DFT results

We ran r2SCAN+rVV10 with HSE06 band edges on Fm-3m RbBr(100) on P-421m AgYTe2(001) and found that its valence band discontinuity ΔE_v (positive if higher in RbBr) is -2.61 eV and its conduction band discontinuity ΔE_c (positive if higher in RbBr) is 1.31 eV.
When the GeO2 (101) (P4_2/mnm)/BeO (10-10) (P6_3mc) heterointerface is calculated with r2SCAN+rVV10 with HSE06 band edges, the valence band discontinuity ΔE_v (positive if higher in GeO2) is 0.609 eV and the conduction band discontinuity ΔE_c (positive if higher in GeO2) is -5.24 eV.
We ran r2SCAN+rVV10 with HSE06 band edges on the Al2O3 (01-12) (R-3c)/TiO2 (100) (P4_2/mnm) heterointerface and found that its valence band discontinuity ΔE_v (positive if higher in Al2O3) is -0.564 eV and its conduction band discontinuity ΔE_c (positive if higher in Al2O3) is 4.26 eV.
We ran r2SCAN+rVV10 with HSE06 band edges on the NaF (100) (Fm-3m)/RbLaSe2 (10-14) (R-3m) heterointerface and found that its valence band discontinuity ΔE_v (positive if higher in NaF) is -4.36 eV and its conduction band discontinuity ΔE_c (positive if higher in NaF) is 1.61 eV.
We ran r2SCAN+rVV10 with HSE06 band edges on the SnO2 (101) (P4_2/mnm)/CaSnO3 (0001) (R-3) heterointerface and found that its valence band discontinuity ΔE_v (positive if higher in SnO2) is -1.57 eV and its conduction band discontinuity ΔE_c (positive if higher in SnO2) is -3.52 eV.
We ran r2SCAN+rVV10 with HSE06 band edges on the TiO2 (101) (I4_1/amd)/Cs2SnCl6 (110) (Fm-3m) heterointerface and found that its valence band discontinuity ΔE_v (positive if higher in TiO2) is 0.0896 eV and its conduction band discontinuity ΔE_c (positive if higher in TiO2) is -0.237 eV.
When Fm-3m LiBr(100) on I-42d CuInS2(110), fit 2 is calculated with r2SCAN+rVV10 with HSE06 band edges, the valence band discontinuity ΔE_v (positive if higher in LiBr) is -1.78 eV and the conduction band discontinuity ΔE_c (positive if higher in LiBr) is 3.17 eV.
When the NaCl (100) (Fm-3m)/Al4C3 (0001) (R-3m) heterointerface is calculated with r2SCAN+rVV10 with HSE06 band edges, the valence band discontinuity ΔE_v (positive if higher in NaCl) is -3.29 eV and the conduction band discontinuity ΔE_c (positive if higher in NaCl) is 1.25 eV.
When the Al2O3 (0001) (R-3c)/WS2 (0001) (P6_3/mmc) heterointerface is calculated with r2SCAN+rVV10 with HSE06 band edges, the valence band discontinuity ΔE_v (positive if higher in Al2O3) is -1.88 eV and the conduction band discontinuity ΔE_c (positive if higher in Al2O3) is 4.81 eV.
We ran r2SCAN+rVV10 with HSE06 band edges on the SiO2 (001) (P4_12_12)/SrGd2O4 (001) (Pnma) heterointerface, lattice match 2 (remark: 4f levels left out) and found that its valence band discontinuity ΔE_v (positive if higher in SiO2) is -2.01 eV and its conduction band discontinuity ΔE_c (positive if higher in SiO2) is 0.457 eV.
We ran r2SCAN+rVV10 with HSE06 band edges on the KMgF3 (100) (Pm-3m)/KZnF3 (100) (Pm-3m) heterointerface and found that its valence band discontinuity ΔE_v (positive if higher in KMgF3) is -1.26 eV and its conduction band discontinuity ΔE_c (positive if higher in KMgF3) is 2.16 eV.
We ran r2SCAN+rVV10 with HSE06 band edges on the Ba2PCl (0001) (R-3m)/MoS2 (0001) (R3m) heterointerface and found that its valence band discontinuity ΔE_v (positive if higher in Ba2PCl) is 0.701 eV and its conduction band discontinuity ΔE_c (positive if higher in Ba2PCl) is 1.11 eV.
We ran r2SCAN+rVV10 with HSE06 band edges on the Al2O3 (01-12) (R-3c)/CuGaSe2 (101) (I-42d) heterointerface and found that its valence band discontinuity ΔE_v (positive if higher in Al2O3) is -3.10 eV and its conduction band discontinuity ΔE_c (positive if higher in Al2O3) is 3.74 eV.
When Ibam SiSe2(100) on R-3m YOF(0001) is calculated with r2SCAN+rVV10 with HSE06 band edges, the valence band discontinuity ΔE_v (positive if higher in SiSe2) is 1.24 eV and the conduction band discontinuity ΔE_c (positive if higher in SiSe2) is -2.77 eV.
When the LaOS (110) (Cmce)/LiRhO2 (10-14) (R-3m) heterointerface is calculated with r2SCAN+rVV10 with HSE06 band edges, the valence band discontinuity ΔE_v (positive if higher in LaOS) is 0.945 eV and the conduction band discontinuity ΔE_c (positive if higher in LaOS) is 0.0757 eV.
When the RbCl (100) (Fm-3m)/K2S3 (010) (Cmc2_1) heterointerface is calculated with r2SCAN+rVV10 with HSE06 band edges, the valence band discontinuity ΔE_v (positive if higher in RbCl) is -3.00 eV and the conduction band discontinuity ΔE_c (positive if higher in RbCl) is 0.928 eV.
We ran r2SCAN+rVV10 with HSE06 band edges on F-43m GaAs(110) on Pnnm FeP2(010), fit 2 and found that its valence band discontinuity ΔE_v (positive if higher in GaAs) is 0.653 eV and its conduction band discontinuity ΔE_c (positive if higher in GaAs) is 0.344 eV.
We ran r2SCAN+rVV10 with HSE06 band edges on the NaMgF3 (010) (Pnma)/TiO2 (112) (I4_1/amd) heterointerface and found that its valence band discontinuity ΔE_v (positive if higher in NaMgF3) is -1.95 eV and its conduction band discontinuity ΔE_c (positive if higher in NaMgF3) is 4.06 eV.
When the KTaO3 (110) (Pm-3m)/LaRhO3 (001) (Pnma) heterointerface is calculated with r2SCAN+rVV10 with HSE06 band edges, the valence band discontinuity ΔE_v (positive if higher in KTaO3) is -1.60 eV and the conduction band discontinuity ΔE_c (positive if higher in KTaO3) is -0.316 eV.
We ran r2SCAN+rVV10 with HSE06 band edges on the MgO (100) (Fm-3m)/CuI (10-10) (P6_3mc) heterointerface and found that its valence band discontinuity ΔE_v (positive if higher in MgO) is -1.21 eV and its conduction band discontinuity ΔE_c (positive if higher in MgO) is 2.89 eV.
When Fm-3m BaF2(111) on P-3m1 HfS2(0001) is calculated with r2SCAN+rVV10 with HSE06 band edges, the valence band discontinuity ΔE_v (positive if higher in BaF2) is -2.31 eV and the conduction band discontinuity ΔE_c (positive if higher in BaF2) is 4.68 eV.
When the AlN (10-10) (P6_3mc)/4H SiC (10-10) heterointerface, lattice match 2 is calculated with r2SCAN+rVV10 with HSE06 band edges, the valence band discontinuity ΔE_v (positive if higher in AlN) is -0.773 eV and the conduction band discontinuity ΔE_c (positive if higher in AlN) is 1.73 eV.
When the LaGaO3 (001) (Pnma)/LaAlO3 (110) (Pm-3m) heterointerface is calculated with r2SCAN+rVV10 with HSE06 band edges, the valence band discontinuity ΔE_v (positive if higher in LaGaO3) is -0.199 eV and the conduction band discontinuity ΔE_c (positive if higher in LaGaO3) is 0.437 eV.
We ran r2SCAN+rVV10 with HSE06 band edges on F-43m InAs(110) on Pnma BaCu2Se2(001) and found that its valence band discontinuity ΔE_v (positive if higher in InAs) is 0.333 eV and its conduction band discontinuity ΔE_c (positive if higher in InAs) is -1.07 eV.